Calculated properties

Q: What does harmonic transition-state theory on RPBE//rev-vdW-DF2 give for bromine-assisted abstraction SiH4* + Br* → SiH3* + HBr* on Mo(110) precovered with 6.2 Br per nm² (1.12 nm² cell) (remark: an adsorbed state may be short-lived; the barrier may be too high, as the path starts above the reactants' lowest state; only an estimate, as no saddle converged; further bonds break past the saddle)?
A: The log₁₀(k_−1/s⁻¹), reverse step, per site with θ = 1 for each reacting adsorbate, T = 300 °C is 6.8.

Task: estimate the harmonic transition-state theory on RPBE//rev-vdW-DF2 result for the reaction H2O* + O* → 2 OH* on Mo/Si-terminated tetragonal MoSi2(110).
Answer: log₁₀(k_−1/s⁻¹), reverse step, per site with θ = 1 for each reacting adsorbate, T = 300 °C 11.8

Q: What does harmonic transition-state theory on r2SCAN+rVV10//rev-vdW-DF2 give for *BBB → *B2 + *B on TaSi2(10-12) (Si-terminated) (remark: the same calculation in rev-vdW-DF2 missed its lab check on barriers; the saddle has no imaginary mode on a rigid slab)?
A: The log₁₀(k_−1/s⁻¹), reverse step, per site with θ = 1 for each reacting adsorbate, T = 300 °C is 8.4.

Q: What does harmonic transition-state theory on optB88-vdW//rev-vdW-DF2 give for the surface step NH3* + F* → NH2* + HF* on the (0001) face of ruthenium (remark: the same calculation in rev-vdW-DF2 missed its lab check on barriers)?
A: The log₁₀(k_−1/s⁻¹), reverse step, per site with θ = 1 for each reacting adsorbate, T = 300 °C is 10.3.

Task: estimate the harmonic transition-state theory on rev-vdW-DF2 result for the formation of Mo(NH2)* and CO* from Mo(NH2)(CO)* on the Mo/N-terminated (001) facet of β-phase Mo2N (remark: this method missed its lab check on barriers; a lower minimum than the products' lies just after the saddle).
Answer: log₁₀(k_−1/s⁻¹), reverse step, per site with θ = 1 for each reacting adsorbate, T = 300 °C 10.7

Q: What does harmonic transition-state theory on optB88-vdW//rev-vdW-DF2 give for the reaction Al(CH3)3F* → Al(CH3)3* + F* on Rh(111) (remark: the same calculation in rev-vdW-DF2 missed its lab check on barriers; only an estimate, as no saddle converged)?
A: The log₁₀(k_−1/s⁻¹), reverse step, per site with θ = 1 for each reacting adsorbate, T = 300 °C is 11.3.

Q: What does harmonic transition-state theory on RPBE//rev-vdW-DF2 give for splitting of chemisorbed CHCHCHCH into adsorbed CHCHCHC and a hydrogen adatom on Si-terminated C54-type TiSi2(111) (remark: the surface itself rearranges)?
A: The log₁₀(k_−1/s⁻¹), reverse step, per site with θ = 1 for each reacting adsorbate, T = 300 °C is 5.2.

Task: estimate the harmonic transition-state theory on RPBE//rev-vdW-DF2 result for the reaction CH3C(CH2)CH3* → CH3C(CH2)CH2* + H* on Al-terminated RuAl(100) precovered with 1.9 tmm per nm² (1.07 nm² cell, tmm: trimethylenemethane).
Answer: log₁₀(k_−1/s⁻¹), reverse step, per site with θ = 1 for each reacting adsorbate, T = 300 °C 0.7

Q: What does harmonic transition-state theory on RPBE//rev-vdW-DF2 give for the bond-breaking step that turns adsorbed AlH(CH3)2F into adsorbed AlH(CH3)2 plus fluorine adatom on Al/Rh-terminated RhAl(110) (remark: a bond is so stretched that an adsorbate may be little more than its pieces)?
A: The log₁₀(k_−1/s⁻¹), reverse step, per site with θ = 1 for each reacting adsorbate, T = 300 °C is 8.8.